Relaxed structures from a DFT study of a Ga dangling bond (backed by three N) near the interface of SiO2 on GaN(1-100)

They can include metastable forms and reference structures, such as a clean host or a free molecule. Learned potentials proposed many of the starting structures, and made any amorphous part.

A reaction's end (Ga80H5N80O70Si35, charge +1), relaxed in r2SCAN:
270
Lattice="12.7344 0 0 0 10.3688 0 -0.7418 0.9081 25.2844" pbc="T T T"
N 10.893 4.716 0.404
Ga 10.913 2.737 0.588
N 4.599 4.869 0.596
Ga 10.947 7.954 0.641
Ga 1.388 8.06 0.605
N 10.857 9.903 0.641
N 1.47 10.045 0.597
Ga 1.405 2.805 0.675
N 7.698 4.619 0.672
N 1.402 4.76 0.658
Ga 4.596 2.891 0.796
Ga 4.541 8.098 0.833
Ga 7.733 8.072 0.79
N 4.628 10.039 0.824
N 7.702 10.01 0.896
Ga 7.738 2.699 0.963
Ga 12.528 0.25 1.499
Ga 9.348 5.37 1.542
Ga 12.489 5.432 1.475
N 12.515 2.2 1.566
Ga 2.961 5.491 1.599
N 9.335 7.326 1.599
N 12.548 7.385 1.583
Ga 9.366 0.231 1.727
Ga 2.984 0.302 1.694
N 9.412 2.173 1.726
N 2.987 2.255 1.674
Ga 6.168 5.434 1.682
N 2.925 7.43 1.66
N 6.154 7.379 1.693
Ga 6.144 0.288 1.847
N 6.113 2.226 1.832
N 12.507 4.793 3.342
Ga 12.514 2.83 3.415
N 2.978 4.82 3.423
N 9.347 4.787 3.403
Ga 12.533 8.018 3.425
N 12.53 9.98 3.369
Ga 9.378 2.832 3.529
Ga 2.969 2.863 3.505
N 6.154 4.808 3.495
Ga 2.94 8.036 3.505
Ga 9.356 7.983 3.474
N 9.354 9.937 3.518
N 2.969 9.991 3.492
Ga 6.151 2.857 3.62
Ga 6.155 8.012 3.551
N 6.151 9.959 3.608
Ga 1.353 5.436 4.342
Ga 10.95 5.425 4.348
Ga 10.968 0.231 4.386
Ga 1.354 0.257 4.375
N 1.36 2.213 4.372
N 7.779 2.195 4.443
N 10.966 2.188 4.407
Ga 7.774 5.43 4.399
Ga 4.544 5.451 4.412
N 1.357 7.387 4.405
N 4.537 7.395 4.423
N 7.767 7.374 4.416
N 10.957 7.375 4.378
Ga 7.775 0.236 4.461
Ga 4.538 0.256 4.466
N 4.537 2.21 4.454
Ga 1.363 2.839 6.221
Ga 10.944 2.833 6.242
N 1.365 4.795 6.184
N 4.559 4.799 6.236
N 7.764 4.789 6.227
N 10.937 4.79 6.191
Ga 10.957 8.012 6.237
N 1.369 9.977 6.208
N 10.952 9.966 6.218
Ga 4.552 2.845 6.28
Ga 7.769 2.835 6.278
Ga 1.371 8.022 6.253
Ga 4.544 8.023 6.278
Ga 7.761 8.015 6.268
N 4.546 9.972 6.272
N 7.761 9.965 6.274
N 2.949 2.198 7.143
Ga 2.95 5.435 7.143
Ga 12.519 5.428 7.149
N 6.163 2.198 7.16
N 9.36 2.194 7.179
N 12.522 2.193 7.153
Ga 6.166 5.43 7.156
Ga 9.36 5.423 7.158
N -0.199 7.38 7.198
N 2.951 7.387 7.199
N 6.149 7.38 7.164
N 9.368 7.375 7.153
Ga -0.205 10.607 7.162
Ga 2.946 10.612 7.168
Ga 6.151 10.61 7.168
Ga 9.366 10.607 7.163
Ga -0.224 2.835 8.986
Ga 2.958 2.836 8.972
Ga 6.166 2.84 8.996
Ga 9.345 2.833 9.026
N -0.221 4.792 8.985
N 2.953 4.794 8.968
N 6.171 4.793 8.989
N 9.354 4.783 8.993
Ga 6.143 8.016 9.012
Ga 9.373 8.016 8.992
N -0.205 9.964 8.988
N 2.954 9.969 8.99
N 6.145 9.965 8.983
N 9.355 9.97 8.988
Ga -0.18 8.016 9.061
Ga 2.954 8.025 9.064
N 1.369 2.175 9.86
N 4.564 2.183 9.861
N 7.742 2.209 9.949
N 10.934 2.198 9.941
Ga 4.557 5.439 9.878
Ga 7.769 5.405 9.938
Ga 1.369 5.453 9.912
N 7.765 7.357 9.858
Ga 1.378 10.579 9.942
Ga 4.549 10.592 9.912
Ga 7.739 10.622 9.879
Ga 10.947 10.607 9.915
Ga 10.931 5.411 9.954
N 4.549 7.389 9.979
N 10.954 7.365 9.95
N 1.399 7.397 10.079
Ga 1.376 2.866 11.642
Ga 7.773 8.03 11.648
Ga 4.55 2.842 11.663
N 1.359 4.829 11.718
N 4.56 4.8 11.677
N 10.948 9.95 11.727
N 4.529 9.955 11.728
N 7.722 9.975 11.674
Ga 7.714 2.831 11.815
Ga 10.941 2.845 11.784
N 7.787 4.773 11.794
N 10.907 4.793 11.803
Ga 10.958 8.001 11.777
N 1.384 9.93 11.762
Ga 4.573 8.021 11.85
Ga 1.41 8.01 12.024
N 2.95 2.223 12.521
N -0.164 2.143 12.616
N 9.337 2.144 12.644
N 6.249 7.33 12.61
Ga 9.325 10.58 12.599
N 6.088 2.135 12.713
Ga 2.982 5.409 12.657
Ga 6.147 5.374 12.653
N 9.321 7.417 12.651
Ga -0.204 10.543 12.7
Ga 6.133 10.541 12.668
Ga 2.96 10.612 12.724
Ga -0.215 5.366 12.756
Ga 9.341 5.436 12.811
N -0.244 7.319 12.913
N 3.098 7.365 13.111
H 9.363 2.42 13.629
Si 0.038 2.758 14.249
Si 2.897 2.86 14.166
O 2.889 4.447 14.16
O 5.997 4.403 14.183
O 6.091 9.532 14.191
O 9.162 9.77 14.195
H 2.884 10.274 14.2
Si 5.761 2.83 14.321
O -0.189 4.34 14.259
Si 6.371 7.96 14.259
Si 9.217 8.175 14.261
O -0.23 9.613 14.276
Si 12.148 8.073 14.521
O 9.461 5.023 14.586
O 1.51 2.296 14.785
O 4.279 2.349 14.822
O 5.209 7.069 14.949
Si 3.631 7.474 14.893
O 7.828 7.592 14.894
O 10.603 7.745 14.947
O 11.648 1.926 15.06
O 6.692 2.134 15.408
O 3.686 8.913 15.688
O 0.165 7.383 15.767
O 2.847 6.447 15.86
Si 9.355 4.711 16.16
O 7.899 4.126 16.517
Si 11.375 2.308 16.603
O 10.385 3.551 16.615
Si 7.277 2.683 16.804
O 8.259 1.466 17.134
O 9.6 5.888 17.242
O 0.049 2.744 17.256
Si 3.896 9.17 17.29
O 10.796 1.052 17.436
Si 0.092 7.599 17.384
Si 2.779 6.426 17.491
O 0.392 9.181 17.577
O 2.798 10.306 17.659
O 6.283 2.919 18.04
O 1.24 6.604 17.954
O 3.625 7.721 17.983
O 5.29 9.636 18.007
Si 9.366 1.073 18.197
O 3.415 5.108 18.178
O 11.474 7.302 18.199
Si 1.432 10.011 18.477
Si 10.113 6.541 18.62
Si 0.425 2.53 18.81
O 9.048 10.01 18.798
O 0.818 0.993 19.068
O 1.616 3.507 19.168
O 8.931 7.498 19.163
O 9.382 2.22 19.347
O 4.121 2.774 19.336
Si 3.101 4.015 19.339
Si 5.709 2.546 19.488
Si 5.631 9.846 19.603
O 11.92 2.949 19.737
O 1.813 9.034 19.685
Si 8.559 8.901 19.844
O 6.03 1.021 19.865
O 10.428 5.587 19.925
O 6.945 8.99 20.06
Si 10.586 2.384 20.42
O 4.319 9.532 20.53
O 6.336 3.454 20.694
O 3.208 4.635 20.827
Si 2.904 8.774 20.819
O 3.256 7.213 20.876
O 10.915 0.903 20.951
O 8.169 5.316 21.197
O 5.509 5.904 21.187
O 9.424 9.098 21.223
Si 9.778 5.065 21.318
O 10.09 3.484 21.494
Si 6.671 4.807 21.493
Si 3.906 5.904 21.478
O 12.063 8.972 21.79
Si 10.723 9.907 21.788
O 2.079 9.131 22.157
O 10.365 5.761 22.702
Si 0.595 9.279 22.79
O 6.595 4.682 23.138
O 3.567 5.824 23.087
O 0.325 10.865 23.118
O 10.537 10.432 23.305
O 2.64 0.91 23.839
O 8.213 11.028 23.832
O 8.275 6.593 23.914
O 5.442 11.098 23.885
O 5.705 6.903 24.047
Si 9.899 6.47 24.087
Si 6.957 5.777 24.235
H 6.09 7.863 24.224
O 0.579 8.416 24.161
Si 9.753 1.042 24.278
Si 1.101 1.297 24.253
O 10.077 2.612 24.357
O 0.792 2.861 24.357
Si 4.013 6.656 24.363
O 10.422 7.944 24.353
Si 6.873 1.204 24.535
Si 4.038 1.325 24.494
O 4.099 2.921 24.535
O 3.599 8.175 24.495
H 6.868 8.765 24.505
O 6.993 2.775 24.659
H 0.681 6.016 24.98

A reaction's end (Ga80H5N80O70Si35, charge +1), relaxed in r2SCAN:
270
Lattice="12.7344 0 0 0 10.3688 0 -0.7418 0.9081 25.2844" pbc="T T T"
N 10.893 4.714 0.406
Ga 10.912 2.737 0.581
N 4.584 4.859 0.615
Ga 1.393 8.05 0.599
Ga 10.968 7.954 0.634
N 10.856 9.899 0.634
N 1.467 10.039 0.593
Ga 1.406 2.804 0.673
N 7.713 4.613 0.696
N 1.399 4.756 0.658
Ga 4.591 2.895 0.786
Ga 4.517 8.085 0.802
N 4.623 10.027 0.817
Ga 7.737 2.708 0.946
N 7.697 9.982 0.875
Ga 7.735 8.083 0.953
Ga 12.532 0.248 1.496
Ga 9.347 5.343 1.54
Ga 12.49 5.425 1.472
N 12.512 2.196 1.562
Ga 2.967 5.483 1.592
N 9.343 7.314 1.589
N 12.55 7.379 1.586
Ga 9.374 0.234 1.721
Ga 2.98 0.296 1.69
N 2.986 2.245 1.671
N 9.408 2.165 1.719
Ga 6.167 5.407 1.659
N 2.917 7.426 1.671
N 6.144 7.369 1.675
Ga 6.128 0.289 1.838
N 6.116 2.216 1.823
N 12.507 4.788 3.341
Ga 12.514 2.826 3.412
N 2.973 4.814 3.425
N 9.35 4.783 3.408
Ga 12.538 8.014 3.425
N 12.529 9.976 3.366
Ga 9.375 2.827 3.524
Ga 2.967 2.859 3.499
N 6.153 4.806 3.491
Ga 2.934 8.032 3.505
Ga 9.366 7.979 3.493
N 9.35 9.931 3.509
N 2.968 9.987 3.491
Ga 6.149 2.855 3.61
Ga 6.141 8.007 3.56
N 6.151 9.953 3.598
Ga 1.353 5.43 4.342
Ga 10.952 5.415 4.349
Ga 10.969 0.228 4.383
Ga 1.354 0.254 4.374
N 1.358 2.208 4.37
N 4.538 2.206 4.45
N 7.777 2.191 4.439
N 10.963 2.183 4.403
Ga 4.541 5.44 4.407
Ga 7.771 5.421 4.394
N 1.355 7.382 4.409
N 4.533 7.387 4.421
N 7.764 7.37 4.407
N 10.961 7.368 4.379
Ga 7.771 0.235 4.457
Ga 4.535 0.254 4.462
Ga 1.362 2.835 6.219
Ga 10.942 2.829 6.24
N 1.364 4.791 6.185
N 4.558 4.795 6.234
N 7.762 4.786 6.225
N 10.937 4.785 6.192
Ga 10.958 8.009 6.24
N 1.367 9.973 6.207
N 10.95 9.961 6.214
Ga 4.551 2.841 6.277
Ga 7.767 2.831 6.275
Ga 1.369 8.018 6.254
Ga 4.542 8.018 6.278
Ga 7.759 8.011 6.267
N 4.545 9.967 6.268
N 7.759 9.961 6.268
N 2.949 2.194 7.141
Ga 2.949 5.43 7.142
Ga 12.518 5.423 7.15
N 9.366 7.37 7.15
N 6.162 2.194 7.158
N 9.357 2.191 7.177
N 12.52 2.189 7.15
Ga 6.164 5.425 7.155
Ga 9.358 5.418 7.157
N -0.2 7.376 7.198
N 2.95 7.382 7.198
N 6.148 7.376 7.161
Ga -0.206 10.604 7.16
Ga 2.946 10.609 7.166
Ga 6.15 10.607 7.166
Ga 9.364 10.604 7.161
Ga -0.225 2.831 8.984
Ga 2.958 2.832 8.971
Ga 6.165 2.836 8.996
Ga 9.343 2.83 9.025
N -0.222 4.788 8.985
N 2.952 4.79 8.968
N 6.169 4.789 8.987
N 9.353 4.78 8.991
Ga 6.141 8.012 9.011
Ga 9.371 8.012 8.991
N -0.207 9.96 8.986
N 2.954 9.966 8.988
N 6.144 9.961 8.98
N 9.353 9.967 8.985
Ga -0.181 8.012 9.062
Ga 2.953 8.021 9.064
N 1.367 2.171 9.858
N 4.564 2.18 9.861
N 7.74 2.206 9.949
N 10.933 2.195 9.939
Ga 1.368 5.45 9.911
Ga 4.556 5.435 9.878
Ga 7.768 5.401 9.938
N 7.764 7.354 9.856
N 10.952 7.361 9.948
Ga 1.377 10.576 9.94
Ga 4.549 10.589 9.912
Ga 7.737 10.619 9.877
Ga 10.945 10.604 9.913
Ga 10.929 5.407 9.953
N 4.548 7.385 9.977
N 1.398 7.394 10.078
Ga 1.374 2.863 11.64
Ga 7.772 8.027 11.647
Ga 4.55 2.839 11.666
N 1.358 4.826 11.717
N 4.559 4.797 11.678
N 10.946 9.947 11.724
N 4.529 9.953 11.727
N 7.721 9.973 11.672
Ga 7.711 2.828 11.818
Ga 10.939 2.843 11.782
N 7.785 4.77 11.794
N 10.906 4.79 11.8
Ga 10.957 7.998 11.776
N 1.383 9.927 11.759
Ga 4.572 8.019 11.851
Ga 1.41 8.008 12.024
N 2.948 2.22 12.519
N -0.167 2.14 12.613
N 9.336 2.141 12.644
N 6.249 7.327 12.609
N 9.32 7.414 12.649
Ga 9.324 10.577 12.597
N 6.088 2.133 12.72
Ga 2.981 5.408 12.657
Ga 6.145 5.372 12.655
Ga -0.205 10.541 12.697
Ga 6.133 10.54 12.669
Ga 2.958 10.609 12.723
Ga -0.216 5.364 12.754
Ga 9.341 5.434 12.81
N -0.245 7.317 12.91
N 3.097 7.363 13.111
H 9.364 2.416 13.628
Si 0.033 2.755 14.247
Si 2.891 2.857 14.164
O 2.881 4.445 14.159
O 5.992 4.402 14.184
O 6.093 9.53 14.19
O 9.161 9.767 14.192
H 2.88 10.271 14.198
Si 5.755 2.83 14.329
O -0.192 4.337 14.256
Si 6.372 7.957 14.259
Si 9.217 8.171 14.26
O -0.23 9.611 14.272
Si 12.149 8.071 14.519
O 9.47 5.026 14.584
O 1.505 2.291 14.781
O 4.27 2.346 14.82
O 5.208 7.069 14.948
Si 3.631 7.476 14.896
O 7.829 7.588 14.892
O 10.604 7.743 14.945
O 11.645 1.924 15.06
O 6.669 2.139 15.433
O 3.689 8.916 15.688
O 0.168 7.382 15.763
O 2.85 6.447 15.862
Si 9.36 4.713 16.159
O 7.9 4.132 16.505
Si 11.376 2.307 16.604
O 10.388 3.552 16.614
Si 7.278 2.694 16.817
O 8.266 1.475 17.126
O 9.604 5.888 17.242
O 0.05 2.741 17.257
Si 3.897 9.176 17.291
O 10.798 1.05 17.436
Si 0.096 7.6 17.381
Si 2.784 6.428 17.494
O 0.396 9.181 17.571
O 2.797 10.31 17.658
O 1.243 6.604 17.953
O 3.629 7.725 17.981
O 5.288 9.647 18.008
O 6.318 2.94 18.078
Si 9.367 1.08 18.195
O 3.42 5.113 18.183
O 11.476 7.306 18.194
Si 1.432 10.009 18.477
Si 10.115 6.546 18.619
Si 0.432 2.527 18.811
O 9.039 10.024 18.802
O 0.812 0.988 19.07
O 1.633 3.494 19.158
O 8.933 7.509 19.152
O 9.389 2.235 19.337
Si 3.11 4.023 19.349
O 4.142 2.792 19.352
Si 5.728 2.559 19.519
Si 5.627 9.854 19.606
O 11.93 2.954 19.741
O 1.816 9.027 19.681
Si 8.552 8.905 19.839
O 6.037 1.024 19.876
O 10.433 5.601 19.928
O 6.939 8.99 20.059
Si 10.588 2.397 20.416
O 4.312 9.544 20.529
O 6.347 3.447 20.742
O 3.192 4.646 20.834
Si 2.903 8.773 20.821
O 10.905 0.914 20.949
O 3.267 7.217 20.883
O 8.164 5.333 21.171
O 5.503 5.893 21.208
O 9.415 9.104 21.222
Si 9.766 5.076 21.313
O 10.088 3.495 21.488
Si 6.678 4.816 21.525
Si 3.9 5.905 21.504
O 12.057 8.978 21.775
Si 10.718 9.911 21.776
O 2.068 9.138 22.152
O 10.333 5.766 22.709
Si 0.585 9.281 22.783
O 3.551 5.827 23.101
O 0.314 10.868 23.113
O 6.658 4.715 23.164
O 10.528 10.427 23.298
O 2.632 0.905 23.834
O 8.206 11.01 23.829
O 5.436 11.075 23.88
O 8.26 6.654 23.966
Si 9.876 6.478 24.092
Si 1.094 1.294 24.248
O 5.675 6.913 24.18
O 0.548 8.423 24.155
H 6.699 8.646 24.229
H 7.373 9.007 24.198
Si 9.754 1.039 24.272
Si 6.901 5.865 24.253
O 10.064 2.608 24.352
O 0.785 2.858 24.356
Si 4.063 6.665 24.363
O 10.431 7.944 24.353
Si 6.862 1.201 24.518
Si 4.03 1.315 24.488
O 4.106 2.907 24.534
O 3.498 8.145 24.506
O 6.985 2.761 24.654
H 0.686 6.009 24.978

A reaction's end (Ga80H5N80O70Si35, charge +1), relaxed in r2SCAN:
270
Lattice="12.7344 0 0 0 10.3688 0 -0.7418 0.9081 25.2844" pbc="T T T"
N 10.864 4.719 0.379
Ga 10.906 2.73 0.584
N 4.576 4.853 0.624
Ga 1.399 8.057 0.6
N 10.852 9.912 0.639
N 1.466 10.044 0.592
Ga 1.407 2.803 0.675
N 7.731 4.62 0.672
N 1.394 4.759 0.66
Ga 10.95 7.971 0.678
Ga 4.59 2.888 0.799
Ga 4.542 8.08 0.803
Ga 7.751 8.052 0.765
N 4.624 10.029 0.819
N 7.701 9.995 0.886
Ga 7.736 2.699 0.958
Ga 12.529 0.254 1.497
Ga 12.499 5.437 1.484
N 12.509 2.207 1.562
Ga 9.345 5.371 1.575
Ga 2.965 5.488 1.602
N 9.352 7.32 1.629
N 12.552 7.384 1.582
Ga 9.356 0.227 1.726
Ga 2.984 0.293 1.691
N 2.981 2.244 1.676
N 9.409 2.171 1.723
Ga 6.161 5.434 1.659
N 2.922 7.43 1.668
N 6.168 7.379 1.665
Ga 6.143 0.28 1.837
N 6.114 2.22 1.83
N 12.501 4.793 3.341
Ga 12.511 2.829 3.415
N 2.971 4.816 3.43
N 9.349 4.779 3.417
Ga 12.536 8.018 3.431
N 12.529 9.98 3.366
Ga 9.375 2.824 3.531
Ga 2.966 2.86 3.504
N 6.157 4.809 3.484
Ga 2.941 8.035 3.504
Ga 6.158 8.009 3.531
Ga 9.356 7.982 3.489
N 9.352 9.937 3.519
N 2.967 9.99 3.493
Ga 6.148 2.858 3.614
N 6.151 9.956 3.601
Ga 1.354 5.435 4.346
Ga 10.967 0.23 4.386
Ga 1.354 0.256 4.375
N 1.356 2.212 4.372
N 7.775 2.193 4.443
N 10.965 2.186 4.407
Ga 4.545 5.448 4.405
Ga 7.767 5.429 4.4
Ga 10.95 5.426 4.357
N 1.357 7.386 4.408
N 4.542 7.393 4.415
N 7.763 7.372 4.416
N 10.962 7.375 4.387
Ga 7.77 0.235 4.459
Ga 4.539 0.254 4.461
N 4.537 2.208 4.453
Ga 1.362 2.838 6.221
Ga 10.942 2.832 6.243
N 1.362 4.794 6.186
N 4.559 4.799 6.233
N 7.762 4.788 6.228
N 10.937 4.788 6.196
Ga 10.958 8.013 6.243
N 1.367 9.977 6.208
N 10.951 9.965 6.219
Ga 4.551 2.845 6.278
Ga 7.767 2.833 6.277
Ga 1.371 8.022 6.255
Ga 4.546 8.021 6.271
Ga 7.757 8.014 6.267
N 4.545 9.971 6.269
N 7.759 9.964 6.273
N 2.949 2.197 7.142
Ga 2.95 5.434 7.141
N 6.161 2.197 7.16
N 9.357 2.194 7.179
N 12.52 2.193 7.153
Ga 6.163 5.429 7.157
Ga 9.357 5.423 7.159
Ga 12.518 5.428 7.152
N -0.198 7.38 7.201
N 2.953 7.386 7.196
N 6.147 7.379 7.164
N 9.366 7.374 7.153
Ga -0.206 10.607 7.162
Ga 2.947 10.611 7.166
Ga 6.149 10.609 7.167
Ga 9.364 10.607 7.162
Ga -0.225 2.834 8.986
Ga 2.957 2.836 8.971
Ga 6.164 2.84 8.997
Ga 9.342 2.833 9.026
N -0.222 4.791 8.988
N 2.952 4.794 8.967
N 6.169 4.792 8.989
N 9.352 4.783 8.994
Ga 6.141 8.016 9.012
Ga 9.37 8.016 8.992
N -0.206 9.964 8.989
N 2.954 9.969 8.988
N 6.144 9.965 8.983
N 9.353 9.97 8.988
Ga -0.18 8.016 9.063
Ga 2.954 8.024 9.062
N 1.368 2.175 9.859
N 4.563 2.183 9.862
N 10.932 2.198 9.94
Ga 4.556 5.439 9.878
Ga 7.767 5.405 9.939
Ga 1.368 5.453 9.912
N 7.764 7.357 9.859
N 10.952 7.365 9.949
Ga 1.378 10.579 9.941
Ga 4.548 10.592 9.912
Ga 7.737 10.622 9.879
Ga 10.945 10.607 9.914
N 7.74 2.209 9.95
Ga 10.929 5.411 9.954
N 4.548 7.389 9.979
N 1.4 7.397 10.078
Ga 1.375 2.867 11.64
Ga 7.773 8.031 11.648
Ga 4.549 2.843 11.664
N 1.358 4.829 11.718
N 4.559 4.8 11.678
N 4.529 9.956 11.729
N 7.721 9.976 11.675
N 10.946 9.95 11.726
Ga 7.711 2.832 11.817
Ga 10.939 2.846 11.782
N 7.785 4.774 11.795
N 10.905 4.793 11.802
Ga 10.956 8.002 11.775
N 1.384 9.93 11.761
Ga 4.572 8.022 11.851
Ga 1.411 8.011 12.022
N 2.948 2.223 12.52
N -0.166 2.143 12.613
N 9.335 2.145 12.645
N 6.249 7.331 12.612
Ga 9.324 10.58 12.599
N 6.087 2.137 12.718
Ga 2.981 5.41 12.658
Ga 6.145 5.376 12.654
N 9.321 7.417 12.652
Ga -0.205 10.544 12.696
Ga 6.132 10.543 12.669
Ga 2.959 10.612 12.724
Ga -0.216 5.366 12.754
Ga 9.341 5.437 12.811
N -0.244 7.319 12.908
N 3.098 7.365 13.113
H 9.363 2.421 13.629
Si 0.033 2.756 14.245
Si 2.891 2.86 14.165
O 2.879 4.447 14.159
O 5.99 4.407 14.184
O 6.093 9.535 14.193
O 9.165 9.771 14.195
H 2.883 10.274 14.199
Si 5.754 2.834 14.324
O -0.194 4.338 14.257
Si 6.373 7.963 14.261
Si 9.219 8.175 14.261
O -0.229 9.613 14.272
Si 12.15 8.072 14.515
O 9.464 5.023 14.586
O 1.504 2.294 14.783
O 4.271 2.351 14.822
Si 3.632 7.476 14.896
O 7.83 7.594 14.895
O 10.607 7.745 14.947
O 5.211 7.075 14.953
O 11.644 1.921 15.054
O 6.676 2.143 15.421
O 3.683 8.914 15.694
O 0.175 7.38 15.755
O 2.856 6.442 15.862
Si 9.359 4.709 16.159
O 7.9 4.132 16.518
Si 11.37 2.296 16.598
O 10.384 3.542 16.612
Si 7.273 2.692 16.811
O 8.252 1.469 17.13
O 9.612 5.883 17.243
O 0.043 2.722 17.257
Si 3.901 9.168 17.296
O 10.786 1.039 17.428
Si 0.108 7.6 17.371
Si 2.788 6.42 17.492
O 0.416 9.179 17.562
O 2.812 10.308 17.677
O 1.245 6.596 17.948
O 3.63 7.717 17.985
O 5.297 9.629 18.01
O 6.297 2.932 18.063
Si 9.36 1.081 18.193
O 3.424 5.105 18.182
O 11.483 7.32 18.181
Si 1.442 10.002 18.485
Si 10.127 6.56 18.607
Si 0.428 2.514 18.809
O 9.034 10.033 18.819
O 0.811 0.976 19.078
O 1.631 3.483 19.14
O 8.944 7.517 19.146
O 9.389 2.245 19.326
Si 3.104 4.014 19.344
O 4.139 2.784 19.364
Si 5.724 2.543 19.507
Si 5.628 9.841 19.608
O 11.933 2.948 19.746
O 1.816 9.014 19.687
Si 8.551 8.905 19.846
O 6.041 1.012 19.867
O 10.46 5.624 19.925
O 6.938 8.975 20.065
Si 10.583 2.399 20.411
O 4.31 9.541 20.529
O 6.363 3.43 20.724
O 3.166 4.637 20.829
Si 2.905 8.763 20.828
O 3.286 7.211 20.89
O 10.886 0.917 20.953
O 8.155 5.354 21.079
O 9.41 9.096 21.233
Si 9.748 5.083 21.274
O 5.48 5.843 21.281
O 10.077 3.51 21.473
Si 6.697 4.798 21.495
Si 3.866 5.882 21.528
O 12.049 8.981 21.777
Si 10.71 9.916 21.785
O 2.063 9.122 22.157
O 10.25 5.769 22.711
Si 0.579 9.282 22.785
O 6.832 4.681 23.136
O 3.458 5.806 23.111
O 0.319 10.871 23.109
O 10.531 10.433 23.305
O 2.633 0.908 23.835
O 8.209 11.054 23.815
O 8.191 6.775 23.898
O 5.433 11.081 23.881
Si 9.914 6.484 24.108
O 5.619 6.816 24.102
H 7.915 7.756 24.085
Si 1.096 1.298 24.248
O 0.519 8.421 24.155
Si 9.748 1.049 24.273
O 10.08 2.617 24.348
Si 6.839 5.81 24.252
O 0.781 2.861 24.355
Si 4.012 6.64 24.363
O 10.354 7.978 24.356
Si 6.861 1.196 24.53
Si 4.033 1.318 24.491
O 4.093 2.915 24.536
O 3.489 8.132 24.51
H 7.177 8.738 24.494
O 6.948 2.767 24.663
H 0.69 6.015 24.982
